Simulation summary

Rb2Pb2AsBi (space group P3m1) by DFT-PBEsol (remark: doubtful) -> calculated band gap 0.20 eV
boron monoselenide, atomically thin sheet, 180°-twisted bilayer, Se-on-Se stacking by HSE06+D3 -> calculated band gap 3.42 eV
Ba2Ca2Mg3Cd (space group Cmm2), 2 + 2 superlattice by DFT-PBEsol -> calculated band gap 0.00 eV
rock-salt YN (space group Fm-3m) by DFT-HSE06 -> calculated band gap 1.12 eV; vs observed: band gap 1.5 eV
TaHfTeSSe2 (space group Pm), SL with (m, n) = (2, 2) by DFT-HSE06 -> calculated band gap 0.00 eV
Zr2SnPt (space group Amm2), 3 + 3 superlattice by HSE12s -> calculated band gap 0.00 eV
BiPdCs2Sb (space group Amm2), SL with (m, n) = (1, 1) by MS2 -> calculated band gap 0.78 eV
Zn2CrWN4 (space group P3m1), 1 + 1 superlattice by SOGGA -> calculated band gap 0.00 eV
In2Al2CuNiCo2 (space group Pm), SL with (m, n) = (2, 2) by DFT-HSE06 -> calculated band gap 0.00 eV
InNiCoSb (space group Pmn2_1) by vdW-DF-C09 -> calculated band gap 0.00 eV
platinum(IV) selenide (space group R-3m) by DFT-HSE06 -> calculated band gap 0.81 eV; vs observed: PtSe2 (1T, P-3m1): band gap 0.62 eV (film, bilayer, scanning tunneling spectroscopy)
W2TiTa (space group P4/mmm), SL with (m, n) = (1, 1) by DFT-HSE06 -> calculated band gap 0.00 eV